Simulation summary

amorphous In-Ga-O with In:Ga = 2:1, O atom (bonded to 4 In; 2.57 Å from the defect) at interstitial H (charge +1; as a hydroxyl; nearest metals In at 2.5 Å, In at 2.7 Å, In at 2.7 Å, In at 2.8 Å and In at 2.9 Å) by HSE06 on r2SCAN geometries (remark: such values missed their lab check; a learned potential made the glass) => ¹⁷O quadrupole coupling constant (C_Q) 1.82 MHz